DFT results

ZnBaSb2Te5 (space group Cmcm), (021) surface | DFT-r2SCAN | surface energy per unit area 0.21 J/m2
intermetallic Mn3Co (space group P4/mmm), (221) surface | DFT-r2SCAN | surface energy per unit area 2.03 J/m2
vanadium manganese carbide V3Mn2C4 (space group P-3m1), (01-13) surface | DFT-r2SCAN | surface energy per unit area 1.55 J/m2
Mn2Pd2Al (space group I4/mmm), (001) surface | DFT-r2SCAN | surface energy per unit area 1.85 J/m2
LiInI4 (space group P21/c), (001) surface | r²SCAN+rVV10 | surface energy per unit area 0.13 J/m2
lithium gallium iodide LiGaI4 (space group P21/c), (11-1) surface | r²SCAN+rVV10 | surface energy per unit area 0.16 J/m2
cobalt aluminum silicide Co5AlSi2 (space group Immm), (010) surface | DFT-PBEsol | surface energy per unit area 2.10 J/m2
intermetallic TcMn2Os (space group P4/mmm), (221) surface | DFT-r2SCAN | surface energy per unit area 2.70 J/m2
ordered FrNdMg0.5Cd0.5Po3 (space group P21/m), (001) surface | r²SCAN+rVV10 | surface energy per unit area 0.36 J/m2
cesium mercury phosphide Cs4HgP2 (space group R-3m), (10-11) surface | r²SCAN+rVV10 | surface energy per unit area 0.23 J/m2
lead rhenium technetium oxide Pb2ReTcO6 (space group Imma), (112) surface | DFT-r2SCAN | surface energy per unit area 0.89 J/m2
intermetallic Ti2MnCo (space group Fm-3m), (311) surface | DFT-r2SCAN | surface energy per unit area 2.46 J/m2
kesterite ZnCu2GeS4 (space group I-4), (101) surface | DFT-r2SCAN | surface energy per unit area 0.54 J/m2
Co6Mn4CrVB6 (space group Pm), (001) surface | DFT-r2SCAN | surface energy per unit area 2.98 J/m2
cadmium arsenide CdAs (space group Pbca), (001) surface | DFT-r2SCAN | surface energy per unit area 0.48 J/m2
intermetallic Lu2Ni9Al (space group Cmmm), (021) surface | DFT-r2SCAN | surface energy per unit area 2.14 J/m2